formula  symmetry  case  functional  remark  result  observed
InB3N2As2  Amm2  -  HSE06  doubtful: it relaxed to a cell whose proportions differ from the given one's by over 8%  V/N 17.7 A^3/atom  -
tetragonal SrClI  P4/nmm  in the unit cell of SrBrI  r2SCAN  -  mean nearest-neighbour (NN) spacing 3.225 Å; ⟨d_NN⟩ (Cl site, 12-fold coordination) 3.521 Å  -
orthorhombic Sn2Ga2Mg4CaSr  Amm2  -  HSE12  -  calculated bandgap 0.00 eV  -
monoclinic Y6P3TeSe2  C2/m  in the unit cell of Sc6P3TeSe2  PBEsol  -  lowest Γ-point phonon frequency excluding acoustic modes (imaginary reported as negative) 89.99 1/cm  -
tetragonal SnAu2MgBa  I-4m2  -  r2SCAN  -  average DOS within approximately ±0.2 eV of the Fermi level 0.474 states/eV per atom  -
SbSeBr  P21/m  -  rVV10  -  V/N 31.0 A^3/atom  -
Be2Al2Si2P5N  P1  -3.6% uniaxial strain along [100], other dimensions held  HSE06  -  calculated direct band gap 1.591 eV  -
tetragonal InLaTe  P4/nmm  -  PBEsol  -  lowest Γ-point phonon frequency excluding acoustic modes (imaginary reported as negative) 43.23 1/cm  -
trigonal In3PBi2  P3m1  -  LDA  without LO-TO splitting  maximum zone-center phonon frequency (no LO-TO splitting) 287 1/cm  -
CaMg7O8  P3m1  -  r²SCAN+D3(BJ)  -  lowest Γ-point phonon frequency excluding acoustic modes (imaginary reported as negative) 125.3 1/cm; average ε_∞ 2.892; directionally averaged long-wavelength refractive index 1.701; extraordinary minus ordinary refractive index 0.020  -
SrZrCu2Zn2  P-3m1  -  PET-OMAD-S (machine-learned potential)  -  V/N 19.3 A^3/atom  -
tetragonal VCu2MgTe4  I-42m  in the unit cell of MgCu2SnTe4  PET-OMat-S (machine-learned potential)  -  lowest Γ-point phonon frequency excluding acoustic modes (imaginary reported as negative) 56.14 1/cm  -
orthorhombic Hg3MgSTe3  Amm2  -  PET-OMat-S (machine-learned potential)  -  formation energy per atom -0.31 eV atom⁻¹  -
hexagonal indium(III) oxide  P6_3/mmc  -  MS-PBEl  -  formation energy per atom -1.43 eV atom⁻¹  In2O3 (Ia-3): formation enthalpy -930.9 kJ/mol, or -1.93 eV/atom (298 K)
cubic PdPtCa2  Fm-3m  -  HSEsol  -  V/N 20.7 A^3/atom  -
monoclinic AuKS3  C2/c  -  r2SCAN  -  lowest Γ-point phonon frequency excluding acoustic modes (imaginary reported as negative) 13.84 1/cm  -